Calculated properties

[transition-state theory on optB88-vdW//r2SCAN+rVV10] amorphous SiO2 with 4.1 OH per nm², bis(2,4-dimethylpentadienyl)ruthenium adsorbed on a full inhibitor layer of (dimethylamino)trimethylsilane (bound by SiMe3(NMe2) + H* → SiC3H9* + C2H7N; 2.8 per nm²), less one molecule per cell,, 1.45 nm² cell, gas at 10 Pa (remark: not checked against measurements; one patch of a glass that a learned potential made; the slab has a lower form; with estimated vibrations): log10 of the equilibrium fractional coverage by the intact molecule, ignoring reactions (250 °C) = -6.1